compound & space group & case & method & remark & result \\
\hline
orthorhombic PdAsP(100) surface & Pbcn & - & RPBE & - & adsorption energy of H by RPBE -0.05 eV \\
orthorhombic thorium ruthenium silicide (ThRu2Si2) & Fddd & slab: large & RPBE & - & adsorption energy of H by RPBE -0.53 eV \\
hexagonal intermetallic Pd3Zn23(0001) surface & P-6 & - & RPBE & relaxed again to a volume 9% larger than its try's & adsorption energy of H by RPBE 0.16 eV; adsorption energy of CO by RPBE -0.57 eV; adsorption energy of H less that of CO by RPBE 0.73 eV \\
monoclinic zinc beryllium selenide (ZnBe2Se3) & Cc & (010) facet & RPBE & - & adsorption energy of H by RPBE 1.76 eV \\